Calculations on Ga$_4$I$_7$ (R-3m) with PET-OMAD-S (machine-learned potential) yield a volume per atom of 38 Å³/atom.

With PET-OMat-S (machine-learned potential), we obtain for Si8C3Ge5 (Pm) (at 4 GPa) a volume per atom of 17 Å³/atom.

Calculations on WNb$_3$ (P2/m) with LDA yield a lowest zone-center optical phonon frequency (negative if imaginary) of 138.9 cm-1.

With HSE06@PBE, we obtain for Sr$_2$GaTaO$_6$ (I4/m) ((001) plane strained biaxially by -0.5%) a calculated E$_g$ of 5.9 eV.

With mBJ, we obtain for calcite-type ZnCO$_3$ ((10-10) plane strained biaxially by -1%) a calculated E$_g$ of 6.1 eV.

With PBE, we obtain for FeSi-type RuSi (remark: doubtful: the gap is so narrow that the bands may be inverted) a harmonic average of the effective mass of holes over crystal directions of 1.884 m_0.

With GW (G₀W₀@PBE), we obtain for SnPt$_2$S$_6$ (P-31m) ((0001) plane strained biaxially by +2%) a calculated E$_g$ of 1.2 eV.

Calculations on an atomically thin sheet of Sn$_2$PtS$_4$Se$_2$ (under an in-plane biaxial strain of -0.8%) with PBE yield an energy relative to the unstrained structure of 1.407 meV atom⁻¹ and an average in-plane stress (tensile positive) of -0.720 N/m.

With r2SCAN, we obtain for Sc$_3$InAl$_2$N$_6$ (Amm2) (lattice fixed to that of Sc$_3$GaAl$_2$N$_6$) an average nearest-neighbor distance of 1.975 Å and an average nearest-neighbor distance at the 5-coordinate In site of 2.183 Å.

Calculations on FeMnPtNi (P2/m) with PBEsol (remark: not the ground state; doubtful) yield a spin polarization around the Fermi energy of 6.85 %.

Calculations on an atomically thin sheet of WSe$_2$ with SCAN yield an ionization energy of 5.3 eV.

With HSEsol, we obtain for rutile SnO$_2$ (P4$_2$/mnm) ((110) plane strained biaxially by +1.2%) a calculated E$_g$ of 2.4 eV. When unstrained SnO2 (rutile, P42/mnm) is measured, the band gap is 3.7 eV (0 K).

Calculations on In2GaSb3 (P3m1) with PET-OMat-S (machine-learned potential) yield an enthalpy of formation of -0.1 eV/atom.

Calculations on Au$_3$Mg (Pm-3m) with PET-OMat-S (machine-learned potential) yield a Hill shear modulus of 19.59 GPa, an E$_{Hill}$ of 55.49 GPa, an elastic stiffness constant C$_{11}$ of 128.9 GPa, an elastic stiffness constant C$_{12}$ of 102.0 GPa, an elastic stiffness constant C$_{44}$ of 25.19 GPa and a Hill-averaged Poisson ratio of 0.417.

With PBE, we obtain for PrFe$_3$Ni$_6$As$_5$ (Ama2) a cell parameter a of 10.24 Å, a lattice constant b of 12.11 Å and a unit-cell edge length c of 6.986 Å.

With PBEsol, we obtain for NbPtAl$_2$ (Pmc2$_1$) an electronic DOS in a window of about ±0.2 eV centered on the Fermi energy of 0.544 states/eV per atom.

With PBEsol, we obtain for Pd$_3$Ge (Fm-3m) (pressurized to 15 GPa) a volume per atom of 14 Å³/atom.

Calculations on Li$_3$Cu$_5$ (P3m1) with PET-OMat-S (machine-learned potential) yield a Hill shear modulus of 24.50 GPa, an E$_{Hill}$ of 65.89 GPa, an elastic stiffness constant C$_{11}$ of 117.5 GPa, an elastic stiffness constant C$_{12}$ of 68.41 GPa, an elastic stiffness constant C$_{13}$ of 34.01 GPa and an elastic stiffness constant C$_{33}$ of 129.8 GPa.

With r2SCAN, we obtain for Tl$_2$TeI$_6$ (Fm-3m) an enthalpy of formation of -0.6 eV/atom.

Calculations on SnSi5C6 (P3m1) (+1.6% uniaxial strain along [0001]) with MACE-MPA-0+D3(BJ) (machine-learned potential) yield an energy relative to the unstrained structure of 3.864 meV atom⁻¹ and a uniaxial stress (tension positive) of 6.823 GPa.

With PBEsol, we obtain for ZrCo$_6$Ge$_6$ (P6/mmm) ((11-20) plane strained biaxially by -0.8%) an electronic DOS in a window of about ±0.4 eV centered on the Fermi energy of 0.676 states/eV per atom.

With PBE, we obtain for AgFeGa$_4$Se$_8$ (C2) a volume per atom of 25 Å³/atom.

Calculations on Sc$_5$InN$_6$ (Cmmm) ((100) plane strained biaxially by +1.5%) with PBE yield a conduction-band effective mass of 0.28 m_0.

With LDA, we obtain for Hf$_3$GeO$_8$ (P-4m2) a calculated lowest direct band-gap energy E$_{dir}$ of 0.983 eV.

Calculations on KCdAs (P4/nmm) (lattice fixed to that of KMnAs) with PBE yield a calculated E$_g$ of 0.2 eV.

With r2SCAN, we obtain for SrSi2 (P4132) (-4.5% biaxial strain in the (111) plane) (remark: without LO-TO splitting) a highest phonon wavenumber at q = 0 (without LO–TO splitting) of 471 cm-1.

Calculations on Cu$_2$InGaSe$_4$ (I-4) (shear strain of +3% between the [001] and [100] directions) with PBEsol yield an average nearest-neighbor distance of 2.423 Å, a minimum first-shell coordination distance d$_{min}$ of Ga of 2.446 Å and a longest Ga–neighbour distance in the first coordination sphere of 2.462 Å.

With PBE+D3, we obtain for GaAl$_6$SbAs$_6$ (Imm2) (remark: doubtful) a harmonic average of the effective mass of holes over crystal directions of 0.218 m_0.

With PBE, we obtain for Pb2HfRuO6 (P4/mmm) (under 6 GPa pressure) a volume per atom of 13 Å³/atom.

With PBEsol+D3, we obtain for CdHgSSe (P3m1) (-0.8% uniaxial strain along [0001]) a lowest zone-center optical phonon frequency (negative if imaginary) of 29.01 cm-1.

With HSE06@PBE, we obtain for W4SSe7 (P3m1) (-2% uniaxial strain along [11-20]) a calculated E$_g$ of 1.2 eV.

With PET-OMAD-S (machine-learned potential), we obtain for Ge$_3$S$_2$Se (P-3m1) an enthalpy of formation of -0.3 eV/atom.